When the reaction OH* + H* → O* + H2(g) (elimination from an adsorbed fragment; the group's H leaves with the other site's H) at two neighbouring top atoms (Ga-OH and Ga-H) on H-terminated GaN(0001) apart from the reaction site (three out of four top-layer atoms carry H, 1.05 nm² simulation cell) is calculated with r²SCAN+rVV10 (remark: not checked against measurements; the surface rearranged as it relaxed), the reaction energy (to the separated products) is 1.26 eV, the reaction energy (to the adsorbed products, before desorption) is 1.14 eV and the desorption energy of the gaseous product is 0.11 eV. We ran rev-vdW-DF2//r²SCAN+rVV10 on the reaction RuO4 → RuO3* + O* at a full inhibitor layer of butanal (bound by butanal → C4H7O* + ½ H2; 3.8 per nm²), less one molecule per cell, on bare Ru(0001) (1.57 nm² cell) (remark: not checked against measurements; the inhibitors move aside, over an unknown barrier) and found that its reaction energy (from the separated reactants to the adsorbed products) is -3.86 eV. We ran rev-vdW-DF2 on r²SCAN+rVV10 geometries on the reaction Si-O + H2O → Si-OH + H-O of one molecule with one Si-O bond in amorphous SiO2 (at one 1.61 Å bond picked for a low transition state, with the attacked Si bonded to 4 O, and the leaving O to 2 Si at an angle of 132° to the bond) (remark: the same calculation in r2SCAN+rVV10 missed its lab check on reaction energies; a learned potential made the glass) and found that its reaction energy (from the free gas and the empty glass, negative if favourable) is -0.39 eV. When the reaction AlH2(hfac)* → AlH(hfac)* + H* on Al-terminated θ-CuAl2(001) (hfac: hexafluoroacetylacetonate) is calculated with RPBE//rev-vdW-DF2 (remark: this method puts whole depositions too far uphill), the reaction energy (each species adsorbed separately) is -0.12 eV.